Computed values

| Formula | Symmetry | Functional | Remark | Total magnetic moment per atom [μ_B/atom] |
|---|---|---|---|---|
| GeNbS4 | P-3m1 | r2SCAN | - | 0.0 |
| SiBr2Cl4 | P1 | r2SCAN+rVV10 | - | 0.0 |
| In2TeSe2 | Cc | r2SCAN+rVV10 | - | 0.0 |
| BaAgPb3 | I4mm | LDA | - | 0.0 |
| MgCs3IBr4 | I4/mcm | r2SCAN | - | 0.0 |
| strontium diboride | P6/mmm | r2SCAN | - | 0.0 |
| BeNiZr | P63/mmc | r2SCAN | - | 0.0 |
| LaY4Co4 | P-3m1 | PBEsol | the magnetic order is undecided | 0.1 |
| Li4ZnO3 | Imm2 | r2SCAN | - | 0.0 |
| CdSr2As2 | Cmc21 | HSE06 | - | 0.0 |
| TlBS2 | R-3c | r2SCAN+rVV10 | - | 0.0 |
| AlBa6Si5 | Amm2 | r2SCAN | - | 0.0 |
| LiKO | Cmce | r2SCAN | - | 0.0 |
| CrHfB2 | Amm2 | r2SCAN | - | 0.0 |
| AlLuSi | Cmcm | r2SCAN | - | 0.0 |
| Cu2ZnHfTe4 | P-42m | r2SCAN | - | 0.0 |
| AgTlCs2F6 | Fm-3m | r2SCAN | - | 0.0 |
| GaF3 | R-3c | r2SCAN+rVV10 | - | 0.0 |
| ScLiS2 | P-3m1 | r2SCAN | - | 0.0 |
| Cd2ZnTe3 | C2 | r2SCAN+rVV10 | - | 0.0 |
| PbCaBa2F8 | I4/mmm | r2SCAN | - | 0.0 |
| niobium pentabromide | C2/m | r2SCAN+D4 | - | 0.0 |
| TiGe2N4 | R-3 | r2SCAN | - | 0.0 |
| TaHf2Ge2 | P4/mbm | r2SCAN | - | 0.0 |
| PbLi5 | P-3m1 | r2SCAN | - | 0.0 |
| SrKSb | Pnma | r2SCAN+rVV10 | - | 0.0 |
| NaIrH2F6 | C2/m | r2SCAN | - | 0.0 |
| ruarsite (RuAsS) | P21/c | r2SCAN | - | 0.0 |
| CBBF | R32 | r2SCAN | - | 0.0 |
| BeRb2SiO4 | F-43m | PBE0 | - | 0.0 |
| Au2LuSi2 | I4/mmm | r2SCAN | - | 0.0 |
| Sn3Sr | P63/mmc | r2SCAN | - | 0.0 |